DFT results

BaAu3Si (11-20) (R3m, No. 160) (10.1 Å thick film) was studied in DFT-PBEsol (remark: doubtful: the cells may differ in a second way, such as a distortion that only some of them made, so their differences needn't come from the stated change), where its γ_surf equals 0.88 J m-2.
The (100) surface of Ag4Cu (P4/nmm) (8.6 Å film) was studied in DFT (r2SCAN), where its γ_surf equals 1.15 J m-2.
Within rev-vdW-DF2, LaRhSb2 (100) (P4/nmm, No. 129) (13.1 Å thick film) (remark: doubtful: it includes the strain energy of another functional's geometry) is found to have a γ_surf of 0.91 J m-2.
The (010) surface of Ta6W5Mo (Immm) (13.6 Å film) was studied in EAM (force field), where its γ_surf equals 2.25 J m-2.
Sr2SbBr (11-20) (R-3m, No. 166) (7.1 Å thick film) was studied in DFT (r2SCAN), where its γ_surf equals 0.64 J m-2.
Within HISS, Li3CuCl4 (11-20) (R3m, No. 160) (3.8 Å thick film) (remark: doubtful: it includes the strain energy of another functional's geometry) is found to have a γ_surf of 0.18 J m-2.
Y5Ru4Ni (101) (P4/mmm, No. 123) (13.2 Å thick film) was studied in DFT (r2SCAN), where its γ_surf equals 1.91 J m-2.
Within DFT (r2SCAN), SrAgTeF (100) (P4/nmm, No. 129) (8.6 Å thick film) is found to have a γ_surf of 0.56 J m-2.
Within DFT-PBEsol, Nb2Co (101) (I4/mcm, No. 140) (5.7 Å thick film) is found to have a γ_surf of 2.84 J m-2.
The (100) surface of Hf2TaMoSi2 (Pmn21) (5.3 Å film) was studied in hybrid DFT (HSE06) (remark: doubtful: it includes the strain energy of another functional's geometry), where its γ_surf equals 2.97 J m-2.
Within DFT-PBEsol, AgIn5Sb (100) (I4mm, No. 107) (6.6 Å thick film) (remark: doubtful: the cells may differ in a second way, such as a distortion that only some of them made, so their differences needn't come from the stated change) is found to have a γ_surf of 0.43 J m-2.
Within hybrid DFT (HSE06), Al2Te3 (010) (Cc, No. 9) (12.7 Å thick film) is found to have a γ_surf of 0.30 J m-2.
LaScAgGa (110) (F-43m, No. 216) (7.6 Å thick film) was studied in HISS (remark: doubtful: it includes the strain energy of another functional's geometry), where its γ_surf equals 1.07 J m-2.
Within HISS, MgRuGa (100) (Amm2, No. 38) (6.3 Å thick film) (remark: doubtful: it includes the strain energy of another functional's geometry) is found to have a γ_surf of 1.52 J m-2.
The (100) surface of CaHOF (Pmn21) (8.8 Å film) was studied in r2SCAN+rVV10, where its γ_surf equals 1.00 J m-2.
Within hybrid DFT (HSE06), the (11-20) surface of CaMgAu2 (R-3m) (9.3 Å film) (remark: doubtful: it includes the strain energy of another functional's geometry) is found to have a γ_surf of 0.82 J m-2.
BaPdAs (11-20) (P-6m2, No. 187) (4.3 Å thick film) was studied in rev-vdW-DF2, where its γ_surf equals 0.87 J m-2.
Within DFT (r2SCAN), CdHgS2 (10-10) (R-3m, No. 166) (7.1 Å thick film) is found to have a γ_surf of 0.24 J m-2.
The (110) surface of CrCo4 (I4/m) (7.7 Å film) was studied in DFT-PBEsol (remark: doubtful), where its γ_surf equals 3.43 J m-2.
Mg3Hf2 (11-20) (R-3m, No. 166) (11.1 Å thick film) was studied in PET-MAD-S 1.6 (machine-learned potential), where its γ_surf equals 1.36 J m-2.
Within DFT (r2SCAN), Mn2Pd6Ag (100) (C2/m, No. 12) (8.2 Å thick film) (remark: not the ground state) is found to have a γ_surf of 1.72 J m-2.
CsBr (10-10) (P63/mmc, No. 194) (12.9 Å thick film) was studied in hybrid DFT (HSE06), where its γ_surf equals 0.13 J m-2.
Within DFT-PBEsol, RuAl8 (001) (I4/mmm, No. 139) (7.8 Å thick film) is found to have a γ_surf of 1.30 J m-2.
The (010) surface of SrLa5Ag6 (Cmmm) (8.0 Å film) was studied in MACE-MPA-0 (machine-learned potential), where its γ_surf equals 0.72 J m-2.
Sr2Ru3O8 (110) (C2/m, No. 12) (16.2 Å thick film) was studied in hybrid DFT (HSE06) (remark: doubtful: it includes the strain energy of another functional's geometry), where its γ_surf equals 0.82 J m-2.
Within MS-PBEl, the (110) surface of NbWMo2 (F-43m) (4.5 Å film) (remark: doubtful: it includes the strain energy of another functional's geometry) is found to have a γ_surf of 2.92 J m-2.
Within DFT-PBEsol, delafossite CuGaO2 (10-10) (R-3m, No. 166) (5.1 Å thick film) is found to have a γ_surf of 1.32 J m-2.
Within r2SCAN+rVV10, L12 Fe3Ge (111) (8.3 Å thick film) (remark: doubtful: it includes the strain energy of another functional's geometry) is found to have a γ_surf of 1.98 J m-2.
Within r2SCAN+D3(BJ)+SOC, the (101) surface of MgZr4Cu (P4/mmm) (12.1 Å film) is found to have a γ_surf of 2.10 J m-2.
Within DFT-PBEsol, Ba2SrAu6 (10-10) (P6/mmm, No. 191) (7.1 Å thick film) is found to have a γ_surf of 0.77 J m-2.
Zn5S3Se2 (100) (Imm2, No. 44) (5.8 Å thick film) was studied in DFT (r2SCAN), where its γ_surf equals 0.52 J m-2.
CuBiO3 (100) (Pnma, No. 62) (13.2 Å thick film) was studied in MACE-MPA-0 (machine-learned potential), where its γ_surf equals 0.28 J m-2.